Task: estimate the DFT-PBEsol result for As1 Ba1 Br1 [Cc].
Answer: volume 33.2 Å³ per atom

Q: What does HSE06@PBE give for the (11-20) surface of α-NaFeO2-type SrHfN2 [R-3m] (9.9 Å film)?
A: The theoretical smallest direct gap is 1.713 eV.

Task: estimate the DFT-PBE result for Ge4 Si1 (100) [C2/m] (d_slab = 5.8 Å, hydrogen termination).
Answer: distance between the film's outermost nuclei other than H 4.654 Å and shortest distance between two atoms other than H 2.359 Å

Task: estimate the PBE+SOC result for zinc-blende SnGe.
Answer: density of states within about 0.4 eV of the Fermi level 0.060 states/eV per atom

Q: What does r2SCAN+SOC give for F4 K1 Y1 [R-3m]?
A: The theoretical band gap is 7.98 eV.

Q: What does DFT-r2SCAN give for Ag1 O1 P1 Th1 (100) [P4/nmm] (film 9.9 angstroms in thickness)?
A: The surface energy is 1.52 J/m².

Task: estimate the PET-MAD-S 1.6 (machine-learned potential) result for Ge1 Pt2 Si1 [Pmc21].
Answer: lowest optical phonon at the zone centre (negative if imaginary) -32.31 cm⁻¹

When bulk GaSb (cubic, F-43m) is measured, the band gap is 0.7 eV (300 K).
Task: estimate the DFT-PBE result for zinc-blende GaSb (110) (film 17.6 angstroms in thickness).
Answer: theoretical band gap 0.40 eV